First-principles data

At the r2SCAN level, an H atom (of a hydroxyl; nearest O at 0.970 and 2.73 Å; its O has Ga at 1.90 Å (which has 4 O), In at 2.25 Å (6 O), Zn at 2.25 Å (5 O)) at an O vacancy holding two H (charge +2; as one H on metal and a hydroxyl; the missing O was bonded to 1 In, 2 Ga and 1 Zn; nearest metals Ga at 1.8 Å, Ga at 2.3 Å, In at 2.4 Å, Zn at 2.8 Å and Ga at 3.4 Å) in non-crystalline In–Ga–Zn oxide with [In]:[Ga]:[Zn] = 2:3:1 (remark: such values missed their lab check, which had only other elements; a learned potential made the glass) shows a C_Q(²H) of 0.289 MHz and an asymmetry parameter of the nuclear quadrupole interaction of 0.02.